DFT results

Q: What does DFT-PBEsol give for CaAu2 (P6/mmm)?
A: The frequency of the lowest Γ-point optical mode (negative values denote imaginary frequencies) is 50.59 cm^-1.

Task: estimate the DFT-PBEsol result for Sn3Zn3Se4Te2 (P3m1).
Answer: formation enthalpy -0.3 eV per atom

Task: estimate the r2SCAN+D3(BJ) result for C12H4F4Cl2Se2 (P-1) (-1% uniaxial strain along [010]) (remark: doubtful).
Answer: conduction-band effective mass 4.63 m_e

Q: What does DFT (r2SCAN) give for Zn2SeO (P-4m2)?
A: The computed band-gap energy is 0.9 eV.